{"compound": "Bi5 Ca1 Y4", "space_group": "#71", "method": "r2SCAN+rVV10", "unscreened Drude plasma frequency ħω_p [eV]": 2.59, "minimum principal-axis bare plasma energy ħω_p,min [eV]": 2.12, "lowest plasmon energy [eV]": 14.49, "solar absorptance of an opaque sample [%]": 60, "daylight transmittance of a 10 nm film [%]": 45, "hyperbolic window width [eV]": 0.00}
{"compound": "Y8Ge3Te5", "space_group": "R-3m", "method": "r2SCAN+rVV10", "unscreened Drude plasma frequency ħω_p [eV]": 3.27, "minimum principal-axis bare plasma energy ħω_p,min [eV]": 3.16, "lowest plasmon energy [eV]": 0.91, "above-plasmon transparency window width [eV]": 0.04, "solar absorptance of an opaque sample [%]": 63, "daylight transmittance of a 10 nm film [%]": 43}
{"compound": "InGa4Bi", "space_group": "F-43m", "method": "r2SCAN", "unscreened Drude plasma frequency ħω_p [eV]": 9.62, "lowest plasmon energy [eV]": 12.90, "plasmonic quality factor −ε_1/ε_2 at 633 nm": 2.6, "solar absorptance of an opaque sample [%]": 10, "daylight transmittance of a 10 nm film [%]": 10, "mean imaginary part of the interband dielectric function from 800 to 2500 nm": 97}
{"compound": "Ag12 In5 Sr2", "space_group": "#166", "method": "r2SCAN", "unscreened Drude plasma frequency ħω_p [eV]": 4.10, "lowest plasmon energy [eV]": 8.47, "plasmonic quality factor −ε_1/ε_2 at 633 nm": 1.6, "solar absorptance of an opaque sample [%]": 24, "daylight transmittance of a 10 nm film [%]": 34, "hyperbolic window width [eV]": 0.00}
{"compound": "Ir1 Pt1 Rh1 Ti1", "space_group": "#47", "method": "r2SCAN", "unscreened Drude plasma frequency ħω_p [eV]": 5.38, "minimum principal-axis bare plasma energy ħω_p,min [eV]": 5.12, "lowest plasmon energy [eV]": 12.05, "solar absorptance of an opaque sample [%]": 37, "daylight transmittance of a 10 nm film [%]": 8, "hyperbolic window width [eV]": 0.00}
{"compound": "P1 Pt8 Sr2", "space_group": "#38", "method": "r2SCAN", "unscreened Drude plasma frequency ħω_p [eV]": 3.59, "minimum principal-axis bare plasma energy ħω_p,min [eV]": 2.65, "plasmonic quality factor −ε_1/ε_2 at 633 nm": 0.26, "solar absorptance of an opaque sample [%]": 38, "daylight transmittance of a 10 nm film [%]": 22, "hyperbolic window width [eV]": 0.00}
{"compound": "Cr1 Fe3 Zr2", "space_group": "#194", "method": "r2SCAN", "unscreened Drude plasma frequency ħω_p [eV]": 1.92, "minimum principal-axis bare plasma energy ħω_p,min [eV]": 1.44, "lowest plasmon energy [eV]": 17.46, "plasmonic quality factor −ε_1/ε_2 at 633 nm": 0.07, "solar absorptance of an opaque sample [%]": 38, "daylight transmittance of a 10 nm film [%]": 17}
{"compound": "Au1 Ge2 Pd1", "space_group": "#11", "method": "r2SCAN", "unscreened Drude plasma frequency ħω_p [eV]": 5.47, "minimum principal-axis bare plasma energy ħω_p,min [eV]": 4.83, "lowest plasmon energy [eV]": 11.96, "plasmonic quality factor −ε_1/ε_2 at 633 nm": 0.44, "solar absorptance of an opaque sample [%]": 31, "daylight transmittance of a 10 nm film [%]": 19}
{"compound": "B2 Cu1 Ru5 Ta2", "space_group": "#127", "method": "r2SCAN", "unscreened Drude plasma frequency ħω_p [eV]": 3.37, "minimum principal-axis bare plasma energy ħω_p,min [eV]": 2.62, "solar absorptance of an opaque sample [%]": 44, "daylight transmittance of a 10 nm film [%]": 15, "hyperbolic window width [eV]": 0.00, "mean imaginary part of the interband dielectric function from 800 to 2500 nm": 29}
{"compound": "Al1 Ge1 Ta1", "space_group": "#15", "method": "r2SCAN", "unscreened Drude plasma frequency ħω_p [eV]": 4.47, "minimum principal-axis bare plasma energy ħω_p,min [eV]": 4.36, "lowest plasmon energy [eV]": 18.99, "solar absorptance of an opaque sample [%]": 49, "daylight transmittance of a 10 nm film [%]": 23, "hyperbolic window width [eV]": 0.00}
{"compound": "Mg4In3", "space_group": "Immm", "method": "r2SCAN", "unscreened Drude plasma frequency ħω_p [eV]": 8.23, "minimum principal-axis bare plasma energy ħω_p,min [eV]": 7.58, "lowest plasmon energy [eV]": 11.68, "plasmonic quality factor −ε_1/ε_2 at 633 nm": 1.3, "solar absorptance of an opaque sample [%]": 16, "daylight transmittance of a 10 nm film [%]": 14}
{"compound": "CrB-type HfNi", "method": "r2SCAN", "unscreened Drude plasma frequency ħω_p [eV]": 3.88, "minimum principal-axis bare plasma energy ħω_p,min [eV]": 3.55, "lowest plasmon energy [eV]": 15.93, "plasmonic quality factor −ε_1/ε_2 at 633 nm": 0.05, "solar absorptance of an opaque sample [%]": 41, "daylight transmittance of a 10 nm film [%]": 24}
{"compound": "Ca2 Ge2 Si1", "space_group": "#12", "method": "r2SCAN", "unscreened Drude plasma frequency ħω_p [eV]": 2.11, "minimum principal-axis bare plasma energy ħω_p,min [eV]": 1.66, "lowest plasmon energy [eV]": 14.01, "solar absorptance of an opaque sample [%]": 54, "daylight transmittance of a 10 nm film [%]": 33, "hyperbolic window width [eV]": 0.00}
{"compound": "Al1 Ir1 Pd1 Zn1", "space_group": "#99", "method": "r2SCAN", "unscreened Drude plasma frequency ħω_p [eV]": 5.60, "minimum principal-axis bare plasma energy ħω_p,min [eV]": 4.68, "lowest plasmon energy [eV]": 19.36, "plasmonic quality factor −ε_1/ε_2 at 633 nm": 0.17, "solar absorptance of an opaque sample [%]": 43, "daylight transmittance of a 10 nm film [%]": 30}
{"compound": "Al1 Pt9 Ta2", "space_group": "#123", "method": "r2SCAN", "unscreened Drude plasma frequency ħω_p [eV]": 2.39, "minimum principal-axis bare plasma energy ħω_p,min [eV]": 1.77, "solar absorptance of an opaque sample [%]": 44, "daylight transmittance of a 10 nm film [%]": 13, "hyperbolic window width [eV]": 0.00, "mean imaginary part of the interband dielectric function from 800 to 2500 nm": 29}
{"compound": "NbMn2", "space_group": "Fd-3m", "method": "r2SCAN", "unscreened Drude plasma frequency ħω_p [eV]": 1.78, "lowest plasmon energy [eV]": 9.22, "plasmonic quality factor −ε_1/ε_2 at 633 nm": 0.03, "solar absorptance of an opaque sample [%]": 39, "daylight transmittance of a 10 nm film [%]": 18, "mean imaginary part of the interband dielectric function from 800 to 2500 nm": 50}
{"compound": "Nb1 Ni2 Se2 Te1", "space_group": "#11", "method": "r2SCAN+rVV10", "unscreened Drude plasma frequency ħω_p [eV]": 1.93, "minimum principal-axis bare plasma energy ħω_p,min [eV]": 0.59, "lowest plasmon energy [eV]": 19.04, "solar absorptance of an opaque sample [%]": 58, "daylight transmittance of a 10 nm film [%]": 29, "hyperbolic window width [eV]": 0.00}
{"compound": "Ge6 Ir7 Mg4", "space_group": "#229", "method": "r2SCAN", "unscreened Drude plasma frequency ħω_p [eV]": 2.63, "lowest plasmon energy [eV]": 19.95, "solar absorptance of an opaque sample [%]": 54, "daylight transmittance of a 10 nm film [%]": 24, "mean imaginary part of the interband dielectric function from 800 to 2500 nm": 18}
{"compound": "Ir1 La1 Sb1", "space_group": "#62", "method": "r2SCAN", "unscreened Drude plasma frequency ħω_p [eV]": 3.12, "minimum principal-axis bare plasma energy ħω_p,min [eV]": 2.53, "lowest plasmon energy [eV]": 14.80, "solar absorptance of an opaque sample [%]": 52, "daylight transmittance of a 10 nm film [%]": 35, "hyperbolic window width [eV]": 0.00}
{"compound": "In5 Mg1 Zr2", "space_group": "#55", "method": "r2SCAN", "unscreened Drude plasma frequency ħω_p [eV]": 4.46, "minimum principal-axis bare plasma energy ħω_p,min [eV]": 4.16, "lowest plasmon energy [eV]": 13.04, "solar absorptance of an opaque sample [%]": 42, "daylight transmittance of a 10 nm film [%]": 17, "hyperbolic window width [eV]": 0.00}
{"compound": "Sc2Zn3In3", "space_group": "Pm", "method": "r2SCAN", "unscreened Drude plasma frequency ħω_p [eV]": 4.54, "minimum principal-axis bare plasma energy ħω_p,min [eV]": 4.27, "lowest plasmon energy [eV]": 12.72, "plasmonic quality factor −ε_1/ε_2 at 633 nm": 0.11, "solar absorptance of an opaque sample [%]": 38, "daylight transmittance of a 10 nm film [%]": 20}
{"compound": "Cu1 Mg4 Y1", "space_group": "#51", "method": "r2SCAN", "unscreened Drude plasma frequency ħω_p [eV]": 3.99, "minimum principal-axis bare plasma energy ħω_p,min [eV]": 3.15, "lowest plasmon energy [eV]": 11.15, "plasmonic quality factor −ε_1/ε_2 at 633 nm": 0.86, "solar absorptance of an opaque sample [%]": 28, "daylight transmittance of a 10 nm film [%]": 25}
{"compound": "Cu1 Hf1 Ir1", "space_group": "#63", "method": "r2SCAN", "unscreened Drude plasma frequency ħω_p [eV]": 4.26, "minimum principal-axis bare plasma energy ħω_p,min [eV]": 3.84, "lowest plasmon energy [eV]": 15.07, "plasmonic quality factor −ε_1/ε_2 at 633 nm": 0.12, "solar absorptance of an opaque sample [%]": 41, "daylight transmittance of a 10 nm film [%]": 27}
{"compound": "Ir1 Pd3 Sn4", "space_group": "#6", "method": "r2SCAN", "unscreened Drude plasma frequency ħω_p [eV]": 4.03, "minimum principal-axis bare plasma energy ħω_p,min [eV]": 2.97, "lowest plasmon energy [eV]": 15.46, "solar absorptance of an opaque sample [%]": 43, "daylight transmittance of a 10 nm film [%]": 22, "hyperbolic window width [eV]": 0.00}
{"compound": "Ga1 Ge2 La1 Pd1", "space_group": "#119", "method": "r2SCAN", "unscreened Drude plasma frequency ħω_p [eV]": 3.13, "minimum principal-axis bare plasma energy ħω_p,min [eV]": 3.01, "lowest plasmon energy [eV]": 14.47, "solar absorptance of an opaque sample [%]": 40, "daylight transmittance of a 10 nm film [%]": 19, "hyperbolic window width [eV]": 0.00}
{"compound": "Ba3 In4 Ni4", "space_group": "#217", "method": "r2SCAN", "unscreened Drude plasma frequency ħω_p [eV]": 2.87, "lowest plasmon energy [eV]": 10.42, "plasmonic quality factor −ε_1/ε_2 at 633 nm": 0.24, "solar absorptance of an opaque sample [%]": 44, "daylight transmittance of a 10 nm film [%]": 31, "mean imaginary part of the interband dielectric function from 800 to 2500 nm": 31}
{"compound": "Nb6NiC4", "space_group": "Cmcm", "method": "r2SCAN", "unscreened Drude plasma frequency ħω_p [eV]": 2.53, "minimum principal-axis bare plasma energy ħω_p,min [eV]": 2.03, "lowest plasmon energy [eV]": 21.87, "solar absorptance of an opaque sample [%]": 43, "daylight transmittance of a 10 nm film [%]": 23, "hyperbolic window width [eV]": 0.00}
{"compound": "Ag1 Sc5", "space_group": "#123", "method": "r2SCAN", "unscreened Drude plasma frequency ħω_p [eV]": 2.91, "minimum principal-axis bare plasma energy ħω_p,min [eV]": 1.75, "lowest plasmon energy [eV]": 12.59, "plasmonic quality factor −ε_1/ε_2 at 633 nm": 0.07, "solar absorptance of an opaque sample [%]": 47, "daylight transmittance of a 10 nm film [%]": 33}
{"compound": "In1 S2 Ti1", "space_group": "#12", "method": "r2SCAN", "unscreened Drude plasma frequency ħω_p [eV]": 4.06, "minimum principal-axis bare plasma energy ħω_p,min [eV]": 1.93, "lowest plasmon energy [eV]": 7.67, "solar absorptance of an opaque sample [%]": 52, "daylight transmittance of a 10 nm film [%]": 42, "hyperbolic window width [eV]": 0.04}
{"compound": "D019 TiCo3", "space_group": "P63/mmc", "method": "r2SCAN", "unscreened Drude plasma frequency ħω_p [eV]": 4.21, "minimum principal-axis bare plasma energy ħω_p,min [eV]": 3.45, "lowest plasmon energy [eV]": 12.20, "solar absorptance of an opaque sample [%]": 39, "daylight transmittance of a 10 nm film [%]": 10, "hyperbolic window width [eV]": 0.00}
{"compound": "Ir1 Sr2 Zn1", "space_group": "#38", "method": "r2SCAN", "unscreened Drude plasma frequency ħω_p [eV]": 3.40, "minimum principal-axis bare plasma energy ħω_p,min [eV]": 2.42, "lowest plasmon energy [eV]": 6.59, "plasmonic quality factor −ε_1/ε_2 at 633 nm": 0.14, "solar absorptance of an opaque sample [%]": 50, "daylight transmittance of a 10 nm film [%]": 36}
{"compound": "La4 Ni3 Ru1", "space_group": "#25", "method": "r2SCAN", "unscreened Drude plasma frequency ħω_p [eV]": 3.46, "minimum principal-axis bare plasma energy ħω_p,min [eV]": 2.30, "lowest plasmon energy [eV]": 10.27, "plasmonic quality factor −ε_1/ε_2 at 633 nm": 0.11, "solar absorptance of an opaque sample [%]": 38, "daylight transmittance of a 10 nm film [%]": 18}